At the DFT (PBEsol) level, the In(Zn) defect (site 3 of 3) in Hg3Zn3S5Se (P3m1) (substitution level 1/9) shows a substitution energy of 1.00 eV.

At the DFT-LDA level, the Ge(Sn) defect (site 2 of 2) in Ag5NiSn2 (Pmm2) (12.5% Ge doping) shows a lattice constant a of 4.577 Å, a lattice constant b of 5.657 Å, a lattice constant c of 5.109 Å, a mean distance from the doped site to its 12 nearest neighbours of 2.808 Å and a change in volume per atom of -0.507 %.

At the DFT (PBE) level, the Te(Sb) defect in ordered InP0.5Sb0.5 (P3m1) (substitution level 1/9) shows a lattice constant a of 4.459 Å, a lattice constant c of 7.308 Å, a mean distance from the doped site to its 4 nearest neighbours of 2.926 Å and a change in volume per atom of 0.827 %.

At the DFT (PBEsol) level, ScInO3 (Pna2_1) (remark: doubtful) shows a hole mass (harmonic mean over directions) of 2.041 m_e.

At the DFT-LDA level, ScGe (Cmcm) shows a density of states within about 0.2 eV of the Fermi level of 0.531 states/eV per atom and a mean Fermi velocity of 4.280 10⁵ m/s.

According to MACE-MPA-0 (machine-learned potential), TiMo3N4 (P-6m2) has a volume of 9.9 Å³/atom.

According to DFT-LDA, a neutral Pt vacancy in PtPdSe2S2 (P21) (24-atom cell, from the pure elements) (remark: doubtful: it includes the strain energy of another functional's geometry) has a formation energy of 1.80 eV.

According to DFT (PBEsol), HfPtGe2(010) surface (Pmn2_1) (11.5 Å thick layer) has a surface energy of 1.43 J/m2.